First-principles data

At the LDA level, tetragonal GeO2 in I4_1/amd, no. 141 shows a relative energy (rutile phase = 0) of 89.79 meV per atom.
At the MACE-MPA-0 (machine-learned potential) level, pyrite-type RuO2 shows a relative energy (rutile phase = 0) of 113.5 meV per atom.